According to r2SCAN+rVV10, UCl4F [I4/m] has a formation energy of -2.34 eV per atom.
At the r²SCAN level, Fe₅Rh [P4/mmm] shows a formation energy of -0.11 eV per atom.